Computed values

With r2SCAN+rVV10, we obtain for the etch step (*Ge)2GeF2 + HF(g) + H2O(g) → (*Ge)GeF3 + *GeH + H2O(g) (HF breaking the Ge-Ge back bond, with H2O as the proton's relay; once the site has reacted with 1 HF) on H-Ge(100) surface (2×1, 1 H on each dimer atom) (1.28 nm² surface cell) a length of the new Ge-F bond in the product of 1.75 Å and a length of the new Ge-H bond in the product of 1.55 Å.
Calculations on the etch step (*Ge)2(*SiH)GeF + HF(g) + H2O(g) → (*Ge)2GeF2 + *SiH2 + H2O(g) (HF breaking the Ge-Si dimer bond, with H2O as the proton's relay) on Si0.5Ge0.5(100)-(2×1), with one H on each dimer atom (1.22 nm² cell) with r2SCAN+rVV10 (remark: one random arrangement of the alloy) yield a length of the new Ge-F bond in the product of 1.74 Å and a length of the new Si-H bond in the product of 1.48 Å.